optB88-vdW//rev-vdW-DF2 run on Mo(N(CH3)2)4 adsorbed on Mo(110) precovered with 3.4 N(CH3)2 per nm², slab area 1.75 × 10⁻¹⁴ cm² per cell (remark: the same calculation in rev-vdW-DF2 missed its lab check on clean surfaces; an adsorbed state may be short-lived) finished: change in adsorption energy relative to the clean surface (positive = weaker binding) = 3.06 eV
RPBE//rev-vdW-DF2 run on RuCl2(CO)3 adsorbed on Ru(0001) with an H precoverage of 9.8 nm⁻², slab area 1.02 × 10⁻¹⁴ cm² per cell (remark: the same calculation in rev-vdW-DF2 missed its lab check on clean surfaces; an adsorbed state may be short-lived; it may split as it lands) finished: change in adsorption energy relative to the clean surface (positive = weaker binding) = 1.22 eV
r2SCAN+rVV10//rev-vdW-DF2 run on O2 adsorbed on Rh(111) with an Cl precoverage of 6.0 nm⁻², slab area 1.01 × 10⁻¹⁴ cm² per cell (remark: the same calculation in rev-vdW-DF2 missed its lab check on clean surfaces; an adsorbed state may be short-lived; the slab's lower magnetic state isn't used) finished: change in adsorption energy relative to the clean surface (positive = weaker binding) = 0.54 eV
r2SCAN+rVV10//rev-vdW-DF2 run on Ni(acac)2 adsorbed on Ni/Si-terminated NiSi(111) precovered with 1.3 acac per nm², 1.54 nm² cell, acac: acetylacetonate (remark: the same calculation in rev-vdW-DF2 missed its lab check on clean surfaces; it binds differently on the clean surface) finished: change in adsorption energy relative to the clean surface (positive = weaker binding) = 0.91 eV
RPBE//rev-vdW-DF2 run on Al(CH3)3 adsorbed on (110)-oriented, Al/Ni-terminated NiAl after prior adsorption of 7.5 CH3 per nm², slab area 0.94 × 10⁻¹⁴ cm² per cell (remark: the same calculation in rev-vdW-DF2 missed its lab check on clean surfaces; it binds differently on the clean surface) finished: change in adsorption energy relative to the clean surface (positive = weaker binding) = 0.11 eV
r2SCAN+rVV10//rev-vdW-DF2 run on SiH2Cl2 adsorbed on Co/Si-terminated CoSi(100) precovered with 8.5 Cl per nm², 1.17 nm² cell (remark: the same calculation in rev-vdW-DF2 missed its lab check on clean surfaces; the surface itself rearranges; it may split as it lands; an adsorbed state may be short-lived; the slab's lower magnetic state isn't used; it binds differently on the clean surface) finished: change in adsorption energy relative to the clean surface (positive = weaker binding) = 1.55 eV
RPBE//rev-vdW-DF2 run on H(ads) on Ir(111) predosed with B to 23.6 atoms per nm², slab area 1.61 × 10⁻¹⁴ cm² per cell (remark: the same calculation in rev-vdW-DF2 missed its lab check on clean surfaces; the search may have missed a lower arrangement of the layer; the clean surface's cell may differ in width) finished: change in adsorption energy relative to the clean surface (positive = weaker binding) = -0.26 eV
optB88-vdW//rev-vdW-DF2 run on SiH3SiH2* on Si-terminated CoSi2(111) precovered by CO* at 3.6 nm⁻², slab area 1.12 × 10⁻¹⁴ cm² per cell (remark: the same calculation in rev-vdW-DF2 missed its lab check on clean surfaces; a bond is so stretched that an adsorbate may be little more than its pieces) finished: change in adsorption energy relative to the clean surface (positive = weaker binding) = 0.43 eV
RPBE//rev-vdW-DF2 run on Al(CH3)3 on Al-precovered (14.9 nm⁻²), Al-terminated RuAl(100), slab area 1.07 × 10⁻¹⁴ cm² per cell (remark: the same calculation in rev-vdW-DF2 missed its lab check on clean surfaces; an adsorbed state may be short-lived; the layer is metastable; it binds differently on the clean surface) finished: change in adsorption energy relative to the clean surface (positive = weaker binding) = 0.63 eV
rev-vdW-DF2 run on Cu(hfac)(vtms) adsorbed on Al-terminated θ-CuAl2(001) precovered with 21.9 Cu per nm², 1.83 nm² cell, hfac: hexafluoroacetylacetonate, vtms: vinyltrimethylsilane, SiC5H12 (remark: this method missed its lab check on clean surfaces; the surface itself rearranges; the layer rearranges into a lower form than its reference; it may split as it lands; the layer is metastable; it binds differently on the clean surface) finished: change in adsorption energy relative to the clean surface (positive = weaker binding) = 1.26 eV
optB88-vdW//rev-vdW-DF2 run on SiF/C54-TiSi2(111) (Si-terminated, Si precoverage 8.8 nm⁻²), slab area 1.36 × 10⁻¹⁴ cm² per cell (remark: the same calculation in rev-vdW-DF2 missed its lab check on clean surfaces; an adsorbed state may be short-lived) finished: change in adsorption energy relative to the clean surface (positive = weaker binding) = 0.33 eV